DFT results

formula, system, functional, energy of the quintet relative to the broken-symmetry singlet [kJ/mol]
gaseous Ni(iPr-dad)2, "iPr-dad: 1,4-diisopropyl-1,4-diazabutadiene", PBE0-D3(BJ), 47.3